Within GGA-PBEsol, the (100) tetragonal WRhPtNi surface (I-4m2) (thickness t = 9.5 Å) is found to have an electronic DOS in a window of about ±0.2 eV centered on the Fermi energy of 1.020 states/eV per atom. Within r²SCAN+D3(BJ)+SOC, Bi substituting for Cu in Ca2CuO3 (Immm) (20% Bi) is found to have an electronic DOS in a window of about ±0.4 eV centered on the Fermi energy of 0.157 states/eV per atom. Within GGA-PBEsol, the Au_Ni defect in cubic TaNiAgAl (F-43m) (1 out of 8) is found to have an a of 6.219 Å, an average distance from the dopant site to its 8 nearest neighbors of 2.784 Å and a lattice volume change on a per-atom basis of 1.577 %. The neutral Ni_Pt defect (site 1 of 2) in tetragonal FePt3Ni12 (I4/mmm) (32 atoms per supercell) was studied in r²SCAN, where its mean outward relaxation of the nearest neighbours around the defect equals -0.046 Å and its maximum host-atom displacement equals 0.051 Å.